Calculated properties

At the HSE06 level, an As dangling bond (backed by one Al, one Ga and one In) near the interface of Al2O3 on As-terminated In0.5Ga0.5As(001) (1.1 Å into the In0.5Ga0.5As from interface 1, the upper As-terminated (001) face of In0.5Ga0.5As against Al2O3, total charge 0, reaction: among the atoms of As• + HF, a step that breaks F-H and forms As-H) (remark: one path at one site in one model; not checked against measurements) shows an energy of the initial state relative to the neutral dangling bond alone and HF in the gas of 0.24 eV, an energy of the final state relative to the neutral dangling bond alone and HF in the gas of -0.44 eV and a reaction energy from separated reactants to separated products of 1.08 eV. According to HISS, an unsaturated Si bond with three Si back-bonds near the SiO$_2$/Si$_{0.75}$Ge$_{0.25}$(001) interface, Si$_{0.75}$Ge$_{0.25}$ being strained to Si (0.8 Å into the Si0.75Ge0.25 from interface 2, total charge 0, reaction: Si• + HF → Si-F + H) (remark: one path at one site in one model; the released atom ends up bonded, not free; not checked against measurements) has an energy of the initial state relative to the neutral dangling bond alone and HF in the gas of 0.00 eV, an energy of the transition state relative to the neutral dangling bond alone and HF in the gas of 1.26 eV and a reaction energy from separated reactants to separated products of 0.34 eV. According to HSE06, an As dangling-bond defect (two Ga back bonds) in the near-interface region of the Al$_2$O$_3$/GaAs(001) stack with As-terminated GaAs (0.7 Å into the GaAs from interface 1, the upper As-terminated (001) face of GaAs against Al2O3, total charge 0, reaction: among the atoms of As• + HF, a step that breaks As-As, O-Al and F-H and forms As-H, As-As and Al-F) (remark: one path at one site in one model; an end point may not be fully relaxed; may include a change elsewhere in the stack; not checked against measurements) has an energy of the initial state relative to the neutral dangling bond alone and HF in the gas of -0.05 eV and a reaction energy from separated reactants to separated products of 0.34 eV.